DFT results

Calculations on Pa₂AlC (protactinium aluminum carbide) (P6₃/mmc, hexagonal) with r2SCAN meta-GGA yield a magnetic moment of 0.00 μB per atom. With r2SCAN meta-GGA, we obtain for FeInMn₂PdRh₃ (Pmn2₁, orthorhombic) a magnetic moment of 1.71 μB per atom. Calculations on a (102)-oriented As₂BGa surface (I4̄2d, tetragonal) with r2SCAN meta-GGA yield an ionisation energy of 5.18 eV. With r2SCAN meta-GGA, we obtain for YAl2 (P63/mmc) a G-modulus of 66 GPa and an elastic modulus (E) of 157 GPa. Calculations on AgCuAl₂Te₄ (silver copper aluminum telluride) (I4̄, tetragonal) with r2SCAN meta-GGA yield a formation enthalpy of -0.42 eV atom⁻¹. With r2SCAN meta-GGA, we obtain for intermetallic Mg₁₄InPb (P4/mmm, tetragonal) a density of 3.02 g/cm3, an energy relative to competing phases of 22 meV/atom, a cohesive energy of 1.86 eV atom⁻¹ and a total DOS at the Fermi energy of 0.35 per eV per atom. Calculations on GeHf₂O₈Zr (I4̄2m, tetragonal) with r2SCAN meta-GGA yield a G-modulus of 45 GPa and an elastic modulus (E) of 126 GPa. With r²SCAN+rVV10, we obtain for S₃₁Si₁₆ (P1, triclinic) an incompressibility of 31 GPa. With DFT (PBEsol), we obtain for Sc6FePd2 (P-62m) (compare: mixture) a GGA-PBEsol atomic volume of 19.17 Å^3/atom, a PBEsol formation enthalpy ΔHf at 0 K of -0.431 eV atom⁻¹ and a maximum local magnetic moment (PBEsol) of 0.00 μ_B. Calculations on CaTa2O6 (Pbcn) with r2SCAN meta-GGA yield a G-modulus of 59 GPa and an elastic modulus (E) of 150 GPa. With r²SCAN+rVV10, we obtain for Bi₇Se₁₁ (bismuth selenide) (R3̄m, rhombohedral) a formation enthalpy of -0.39 eV atom⁻¹. With r2SCAN meta-GGA, we obtain for Ca₉W₂O₉ (calcium tungsten oxide) (P4/nmm, tetragonal) a volume per atom of 13.9 Å^3/atom. With HSEsol, we obtain for K2TlSc3O6 (C2/m) a computed bandgap of 3.76 eV. Calculations on a (0001)-oriented C₂Hf₆N₅ surface (R3̄m, rhombohedral) with r2SCAN meta-GGA yield an adsorption energy of intact H₂O (r²SCAN) of -0.45 eV. With r2SCAN meta-GGA, we obtain for W₅Ge₃ (tungsten germanide) (P4/nmm, tetragonal) a weighted surface energy γ̄ (Wulff shape) of 2.07 J m⁻², an area fraction of the dominant facet family in the Wulff shape of 38 %, a degree of flatness of the equilibrium particle shape of 1.6, a Wulff shape elongation of 1, an equilibrium crystal shape (ECS) sphericity Ψ of 0.88 and a formation energy at a particle size of 5 nm of 0.358 eV atom⁻¹. Calculations on CNU (C2/m, monoclinic) with r2SCAN meta-GGA yield a density of 11.14 g/cm3, an energy relative to competing phases of 85 meV/atom, a cohesive energy of 6.88 eV atom⁻¹ and a total DOS at the Fermi energy of 0.70 per eV per atom. With r2SCAN meta-GGA, we obtain for Ca₃N₂ (calcium nitride) (C2/m, monoclinic) a formation enthalpy of -0.86 eV atom⁻¹. When Ca3N2 (Ia-3) is measured, the formation enthalpy is -431.8 kJ/mol. With RPBE, we obtain for a (0001)-oriented H₂LaOsSi surface (P6₃/mmc, hexagonal) a non-dissociative N₂ adsorption energy with the RPBE functional of -0.22 eV. Calculations on ZrTe₃ (zirconium telluride) (P3̄m1, trigonal) with r²SCAN+rVV10 yield a density of 6.10 g/cm3 and a cohesive energy of 4.12 eV atom⁻¹. Experiment gives ZrTe3 (P21/m) a density of 6970 kg/m³, or 6.97 g/cm³. Calculations on Nb₂Pt₃S₈ (niobium platinum sulfide) (Pbam, orthorhombic) with HSE06 hybrid DFT yield a computed bandgap of 0.86 eV. Calculations on the (11-20) surface of Na4Sn3GeP4 (P3m1) with r²SCAN+rVV10 yield an ionisation energy of 4.02 eV. Calculations on a (110)-oriented ordered In₀.₂₅Al₀.₇₅Sb surface (Pmn2₁, orthorhombic) with r²SCAN+rVV10 yield a γ_surf of 0.64 J m⁻². Calculations on a (202̄1)-oriented As₂Mg₄Te₃Zn₂ surface (P6₃/mmc, hexagonal) with r²SCAN+rVV10 (remark: perhaps lowered by a distortion) yield a γ_surf of 0.73 J m⁻². Calculations on As₂Cs₂₄SeSn₇Te₂₂ (P1, triclinic) (without spin polarization) with HSEsol yield a volume per atom of 45.1 Å^3/atom.